Simulation summary

formula; space group; system; theory; remark; result
monoclinic MnPt2Cu6; C2/m; -; PBEsol+DMFT; not the ground state; "max. long-lived d moment (PM state) 3.630 μB; largest instantaneous d-shell magnetic moment 3.768 μB"
tetragonal CaNiGe; P4/nmm; (100) slab, 6.2 Å thick film; PBEsol+DMFT; -; "max. long-lived d moment (PM state) 0.065 μB; largest instantaneous d-shell magnetic moment 0.983 μB; mass enhancement m*/m 1.141"